Calculated properties

| Compound | Symmetry | Case | Method | Remark | Result |
|---|---|---|---|---|---|
| LiScSi2O6 pyroxene | C2/c | - | r2SCAN+D3(BJ) | - | ΔH_f -3.21 eV atom⁻¹ |
| ordered CaZn2Ga1.5Al0.5 | C222 | point defect Ge_{Ga} (5-fold site), 1/9 substitution | AM05 | - | near-Fermi-level density of states (DOS, window half-width ≈ 0.4 eV) 0.307 states/eV per atom |
| Ni8Sb | I4/mmm | (110)-oriented surface, 10.6 Å thick | GAM | - | near-Fermi-level density of states (DOS, window half-width ≈ 0.2 eV) 1.546 states/eV per atom; spin polarization near E_F -66.83 %; largest local magnetic moment (spin contribution) 0.468 Bohr magnetons |
| ordered Sn0.5Ge0.5SSe | P21/m | atomically thin sheet, 3 layers thick | rVV10 | doubtful | ionization energy 6.34 eV |
| BeSiAs2 | Pmn21 | - | PBEsol | - | ΔH_f -0.14 eV atom⁻¹ |
| CoNi2Al4 | R-3m | point defect Au_{Ni}, 1/8 substitution | PBEsol+DMFT | - | largest persistent d-electron local moment in the paramagnet 0.124 Bohr magnetons; maximum short-time (τ = 0) d-shell moment 1.336 Bohr magnetons |
| wurtzite-stannite Cu2CdSiSe4 | - | point defect As_{Cu}, 1/8 substitution | HSE06 | - | a-axis lattice constant 8.038 Å; cell parameter along the b axis 7.005 Å; cell parameter along the c axis 6.651 Å; change in average atomic volume 2.741 % |
| Zr6CN2 | P-31m | (10-10)-oriented surface, 4.9 Å thick | SOGGA | doubtful: it includes the strain energy of another functional's geometry | E_surf 2.14 J/m² |
| MgHf2O5 | Cmcm | - | PBEsol | - | average volume per atom 13.1 Å³ per atom |
| Co3B2O6 | Pnnm | Al substituting for Co (site 1 of 2), 1 in 12 | HSE06 | not the ground state | a-axis lattice constant 4.486 Å; cell parameter along the b axis 5.465 Å; cell parameter along the c axis 8.479 Å; average of the 6 shortest interatomic distances from the doping site 1.924 Å; change in average atomic volume -0.616 % |
| Ru2IrNiAl4 | Pmm2 | - | HSE06 | - | near-Fermi-level density of states (DOS, window half-width ≈ 0.4 eV) 0.158 states/eV per atom |
| Nb2IrAl3 | P63/mmc | (10-10)-oriented surface, 8.9 Å thick | MS0 | doubtful: it includes the strain energy of another functional's geometry | E_surf 1.92 J/m² |
| Cd5S3Se2 | Immm | neutral Se vacancy, 30-atom cell | r2SCAN | - | mean radial displacement of the defect's first coordination shell (positive outward) 0.109 Å; largest atomic shift in the host crystal 0.134 Å |
| BaMgCu2 | R-3m | - | TM | doubtful: it includes the strain energy of another functional's geometry | ΔH_f 0.06 eV atom⁻¹ |
| V5Ru2 | C2/m | (100)-oriented surface, 9.3 Å thick | BEEF-vdW | doubtful: it includes the strain energy of another functional's geometry | E_surf 3.16 J/m² |
| CoCuAl4 | P3m1 | point defect Ga_{Al} (next to 9 Al and 3 Cu), 1/16 substitution | PBEsol | - | ΔE_sub 0.10 eV |
| WRh4Pt4 | I4/mmm | (100) surface, 8.2 Å film | LDA | - | near-Fermi-level density of states (DOS, window half-width ≈ 0.2 eV) 1.590 states/eV per atom |
| ordered Ba1.5Ca0.5Mg | P4/mmm | (110)-oriented surface, 9.0 Å thick | HSE06 | doubtful: it includes the strain energy of another functional's geometry | E_surf 0.40 J/m² |
| Ti5NbCo6 | Immm | - | r2SCAN | - | computed VBM–CBM gap 0.00 eV |
| BaCu2GaSe4 | I-42m | point defect Ga_{Cu} (q = 0), vs. pure elements, 32 atoms/cell | r2SCAN+D3(BJ)-ATM | - | formation energy -1.02 eV |
| Ca5Au2 | C2/c | (001)-oriented surface, 11.4 Å thick | PBEsol | - | E_surf 0.69 J/m² |
| Nb2GaC MAX phase | P63/mmc | Sc substituting for Nb, 1 in 16 | EV93 | - | near-Fermi-level density of states (DOS, window half-width ≈ 0.4 eV) 0.384 states/eV per atom |
| YHf4Ru5 | P4/mmm | (110)-oriented surface, 9.1 Å thick | HSE03 | - | near-Fermi-level density of states (DOS, window half-width ≈ 0.2 eV) 0.578 states/eV per atom |
| TaIr | Pmma | point defect Mn_{Ir} (site 1 of 2), 1/12 substitution | PBEsol | - | near-Fermi-level density of states (DOS, window half-width ≈ 0.4 eV) 0.836 states/eV per atom |
| NiSe4S2F2 | Cm | - | BEEF-vdW | doubtful: it includes the strain energy of another functional's geometry | ΔH_f -0.49 eV atom⁻¹ |
| Fe8NiGa3 | C2 | dopants far apart | r2SCAN | - | a-axis lattice constant 9.836 Å; cell parameter along the b axis 9.011 Å; cell parameter along the c axis 6.620 Å; minimum distance between the two nickel atoms 4.169 Å |
| ordered Rb0.5K0.5HI2 | I422 | - | WC | doubtful: it includes the strain energy of another functional's geometry | mixing energy relative to KHI2 and RbHI2 in the I4/mcm structure 1.817 meV/atom |
| Sb3AsSe6 | P21/m | atomically thin sheet, 2 layers thick | LDA | - | ionization energy 5.04 eV |
| Sn2PbCd2S5 | C2/m | - | r2SCAN | - | harmonic mean of the directional hole effective masses 0.275 mₑ |
| LaPdGaAl2 | Imm2 | (100)-oriented surface, 8.6 Å thick | PBEsol | - | near-Fermi-level density of states (DOS, window half-width ≈ 0.2 eV) 0.674 states/eV per atom |
| ZnInPS | R3m | point defect Cd_{Zn}, 1/7 substitution | HSE06 | - | computed width of the largest electronic gap close to E_F 1.690 eV; computed occupied-unoccupied gap 1.690 eV |
| TaSe4 | P4/mcc | (110) surface, 8.3 Å film | HSE06 | doubtful: it includes the strain energy of another functional's geometry | E_surf -0.02 J/m² |